Q: What does mBEEF give for the (001) surface of In6GaSn2 (space group C2/m) (10.1 Å film) (remark: doubtful: it includes the strain energy of another functional's geometry)?
A: The specific surface energy is 0.31 J m⁻².

Q: What does vdW-DF give for the (100) facet of tetragonal Hf2PdCu2 (space group P4/mbm) (13.6 Å film) (remark: doubtful: it includes the strain energy of another functional's geometry)?
A: The specific surface energy is 1.78 J m⁻².

Task: estimate the PBEsol+U result for the (001) facet of beta-zinc molybdate (4.9 Å film) (remark: doubtful: it includes the strain energy of another functional's geometry).
Answer: specific surface energy 0.47 J m⁻²

Q: What does DFT (LDA) give for the (100) facet of orthorhombic InAl2NP2 (space group Imm2) (3.8 Å film) (remark: doubtful: it includes the strain energy of another functional's geometry)?
A: The specific surface energy is 0.83 J m⁻².

Q: What does DFT (r2SCAN) give for the (11-20) facet of rhombohedral AgSn2Sb (space group R-3m) (4.2 Å film)?
A: The specific surface energy is 0.40 J m⁻².

Q: What does r2SCAN+D4 give for the (100) facet of tetragonal ordered Mg0.2Cd0.4Hg0.4S (space group I-4m2) (8.3 Å film)?
A: The specific surface energy is 0.49 J m⁻².

Q: What does PET-OMAD-S (machine-learned potential) give for the (10-11) surface of RhPt4 (space group R-3m) (9.5 Å film)?
A: The specific surface energy is 2.07 J m⁻².

Q: What does hybrid DFT (HSE06) give for the (110) facet of cubic Ba2GaSn6 (space group Fm-3m) (7.2 Å film) (remark: doubtful: it includes the strain energy of another functional's geometry)?
A: The specific surface energy is 0.35 J m⁻².

Q: What does hybrid DFT (HSE06) give for the (100) facet of orthorhombic potassium cuprate(III) (space group Cmcm) (6.7 Å film)?
A: The specific surface energy is 0.26 J m⁻².

Task: estimate the DFT (PBEsol) result for the (11-20) facet of trigonal Mg7In2 (space group P-31m) (8.3 Å film) (remark: doubtful: the cells may differ in a second way, such as a distortion that only some of them made, so their differences needn't come from the stated change).
Answer: specific surface energy 0.68 J m⁻²

Q: What does DFT (r2SCAN) give for the (10-10) facet of trigonal Cd6S2Se3Te (space group P31m) (12.9 Å film)?
A: The specific surface energy is 0.36 J m⁻².

Q: What does hybrid DFT (HSE06) give for the (010) facet of orthorhombic Fe2Pd7 (space group Fmmm) (11.3 Å film) (remark: doubtful: it includes the strain energy of another functional's geometry)?
A: The specific surface energy is 1.35 J m⁻².

Q: What does vdW-DF2 give for the (001) facet of orthorhombic magnesium orthogermanate (space group Fddd) (10.8 Å film) (remark: doubtful: it includes the strain energy of another functional's geometry)?
A: The specific surface energy is 1.11 J m⁻².

Q: What does DFT (r2SCAN) give for the (001) surface of Ca2AgN (space group Cmcm) (9.8 Å film)?
A: The specific surface energy is 0.66 J m⁻².

Q: What does hybrid DFT (HSE06) give for the (101) surface of Ba5Ag (space group P4/mmm) (8.1 Å film) (remark: doubtful: it includes the strain energy of another functional's geometry)?
A: The specific surface energy is 0.38 J m⁻².

Q: What does DFT (LDA) give for the (110) surface of VNi5 (space group C2/m) (12.5 Å film) (remark: doubtful: it includes the strain energy of another functional's geometry)?
A: The specific surface energy is 3.51 J m⁻².

Task: estimate the DFT (r2SCAN) result for the (100) facet of tetragonal zirconium monosulfide (space group P4/nmm) (5.4 Å film) (remark: doubtful: the cell's symmetry or starting geometry may have kept it from a lower structure).
Answer: specific surface energy 1.40 J m⁻²

Task: estimate the DFT (r2SCAN) result for the (101) facet of tetragonal Ta5W4Pt (space group P4/mmm) (12.7 Å film).
Answer: specific surface energy 3.37 J m⁻²

Task: estimate the hybrid DFT (HSE06) result for the (10-10) facet of hexagonal WRh3 (space group P6_3/mmc) (9.4 Å film) (remark: doubtful: it includes the strain energy of another functional's geometry).
Answer: specific surface energy 2.65 J m⁻²

Q: What does optB86b-vdW give for the (110) facet of linzhiite (iron disilicide) (11.4 Å film) (remark: doubtful: it includes the strain energy of another functional's geometry)?
A: The specific surface energy is 1.94 J m⁻².

Task: estimate the DFT (r2SCAN) result for the (11-20) facet of rhombohedral CsLaSTe (space group R3m) (8.9 Å film).
Answer: specific surface energy 0.44 J m⁻²

Task: estimate the PET-MAD-S 1.6 (machine-learned potential) result for the (001) surface of Hf5NbRu6 (space group Immm) (20.3 Å film).
Answer: specific surface energy 2.36 J m⁻²

Task: estimate the MS-PBEl result for the (110) facet of monoclinic Sc5Fe (space group C2/m) (12.2 Å film) (remark: doubtful: it includes the strain energy of another functional's geometry).
Answer: specific surface energy 1.65 J m⁻²

Task: estimate the hybrid DFT (HSE06) result for the (11-20) facet of rhombohedral Li4CaSb2 (space group R-3m) (9.3 Å film).
Answer: specific surface energy 0.58 J m⁻²